Selenium-site arsenic (6-fold site) in Ge3Sc2Se3Te3 (P-1) (1 in 9) was studied in GGA-PBEsol, where its a equals 5.590 Å, its lattice constant b equals 6.985 Å, its unit-cell edge length c equals 7.966 Å, its avg. dopant–NN distance (6 neighbors) equals 2.730 Å and its relative change in volume per atom equals -0.624 %.
WMoSSe3 (P3m1) was studied in PBE+D3(BJ), where its a equals 3.246 Å and its unit-cell edge length c equals 25.21 Å.
Oxygen-site nitrogen (next to 1 Ru) in KLaO4Ru (I4mm) (under +3% of biaxial strain in the (001) plane, 12.5% N) was studied in GGA-PBEsol, where its a equals 3.970 Å, its unit-cell edge length c equals 12.28 Å, its average distance from the dopant site to its nearest neighbor equals 1.841 Å and its relative change in volume per atom equals 0.010 %.
GeNi4Si3Ti4 (Pm) was studied in GGA-PBEsol, where its a equals 6.117 Å, its lattice constant b equals 3.646 Å, its unit-cell edge length c equals 6.986 Å and its angle β between the conventional lattice vectors a and c equals 90.26 °.
Yttrium-site titanium in LiS2Y (R-3m) (14.3% Ti) was studied in GGA-PBE, where its a equals 3.861 Å, its unit-cell edge length c equals 18.49 Å, its avg. dopant–NN distance (6 neighbors) equals 2.551 Å and its relative change in volume per atom equals -2.525 %.
Within GGA-PBEsol, ZnSiAsSb (R3m) is found to have an a of 4.099 Å, a unit-cell edge length c of 20.04 Å, a crystal density of 4.956 g/cm^3, a mean nearest-neighbour distance of 2.423 Å and a shortest interatomic distance of 2.324 Å.
Fe3Ge (Pm-3m) was studied in GGA-PBEsol, where its a equals 3.597 Å, its crystal density equals 8.569 g/cm^3, its mean nearest-neighbour distance equals 2.543 Å and its shortest interatomic distance equals 2.543 Å. When it is measured, a = 3.66 Å (cubic L1_2 (ε1)).
Within GGA-PBE, gallium-site germanium in ordered In0.5Ga0.5As (P3m1) (under -1.5% of biaxial strain in the (0001) plane, 1 in 9) is found to have an a of 4.147 Å, a unit-cell edge length c of 7.012 Å, an avg. dopant–NN distance (4 neighbors) of 2.550 Å and a relative change in volume per atom of 0.097 %.
Hf substituting for Ti in TiVO3 (R3c) (1 in 8) was studied in GGA-PBE, where its a equals 5.048 Å, its unit-cell edge length c equals 14.25 Å, its avg. dopant–NN distance (6 neighbors) equals 2.092 Å and its relative change in volume per atom equals 1.525 %.
I2MgO6 (P3) was studied in PBE+D3(BJ), where its a equals 5.587 Å and its unit-cell edge length c equals 4.707 Å.
Iron on a lattice site in hcp cobalt (P63/mmc) (under -3% of biaxial strain in the (0001) plane, 4.17% Fe) was studied in GGA-PBE, where its a equals 2.413 Å, its unit-cell edge length c equals 4.127 Å, its avg. dopant–NN distance (12 neighbors) equals 2.465 Å and its relative change in volume per atom equals 0.521 %.
PdSSe (P21/c) was studied in GGA-PBEsol, where its a equals 5.582 Å, its lattice constant b equals 5.683 Å and its unit-cell edge length c equals 7.540 Å.
Within GGA-PBEsol, cobalt-site nickel in a sheet of CoNbTe2 (1 in 8) is found to have an a of 6.240 Å, a lattice constant b of 7.662 Å, a thickness excluding van der Waals radii of 4.678 Å, an avg. dopant–NN distance (9 neighbors) of 2.630 Å and an areal strain based on area per atom of 0.297 %.
Within r²SCAN, Al5As5InP (Cm) is found to have an a of 17.59 Å, a lattice constant b of 4.035 Å and a unit-cell edge length c of 8.081 Å.
Within r²SCAN, barium-site potassium in fluorite-type barium chloride (25% K) is found to have an a of 7.342 Å, an avg. dopant–NN distance (8 neighbors) of 3.223 Å and a relative change in volume per atom of 0.327 %.
Within GGA-PBEsol, Se substituting for P in wurtzite InP (P63mc) (1 in 18) is found to have an a of 4.172 Å, a unit-cell edge length c of 6.828 Å, an avg. dopant–NN distance (4 neighbors) of 2.715 Å and a relative change in volume per atom of 1.369 %.
Within GGA-PBEsol, manganese-site molybdenum in L10-ordered GaMn (under +1.5% of biaxial strain in the (001) plane, 6.25% Mo) is found to have an a of 2.727 Å, a unit-cell edge length c of 3.551 Å, an avg. dopant–NN distance (12 neighbors) of 2.698 Å and a relative change in volume per atom of 1.179 %.
Within r²SCAN+rVV10, nickel(II) bromide (R-3m) is found to have an a of 3.642 Å, a unit-cell edge length c of 18.34 Å, a crystal density of 5.168 g/cm^3, a mean nearest-neighbour distance of 2.536 Å and an average interlayer spacing of 6.113 Å. As measured, NiBr2 (R-3m) has a = 3.71, c = 18.3 Å (CdCl2 type, 298 K) and a density of 5.098 g/cm³ (300 K).
Within GGA-PBE, CNZr3 (R3c) is found to have an a of 5.704 Å and a unit-cell edge length c of 15.94 Å.
Within GGA-PBEsol, zirconium-site tantalum (site 2 of 2) in B8HfMoZr2 (Pmmm) (25% Ta) is found to have an a of 3.120 Å, a lattice constant b of 5.382 Å, a unit-cell edge length c of 6.755 Å, an avg. dopant–NN distance (12 neighbors) of 2.484 Å and a relative change in volume per atom of -1.407 %.
Within GGA-PBEsol, a free-standing 2D crystal of Bi2Sb2SeTe5 is found to have an a of 4.245 Å, a lattice constant b of 7.349 Å and a thickness excluding van der Waals radii of 7.495 Å.
In2GaAs3 (P3m1) was studied in GGA-PBEsol, where its a equals 4.208 Å and its unit-cell edge length c equals 10.33 Å.
MoNbSe4 (Pmma) was studied in PBE+D3(BJ), where its a equals 12.50 Å, its lattice constant b equals 3.351 Å, its unit-cell edge length c equals 5.807 Å, its crystal density equals 6.891 g/cm^3, its mean nearest-neighbour distance equals 2.549 Å and its average interlayer spacing equals 6.250 Å.
ordered InP0.5As0.5 (P3m1) was studied in GGA-PBEsol, where its a equals 4.212 Å and its unit-cell edge length c equals 20.78 Å.